Calculations on a Ga atom (bonded to 4 O at 1.79 to 1.95 Å) in amorphous InGaZnO4 of low density (4.75 g/cm³) (defect-free, quenched sample 4) with r2SCAN with semicore states (remark: such values missed their lab check; a learned potential made the glass) yield a ⁷¹Ga quadrupolar coupling constant C_Q of -22.8 MHz.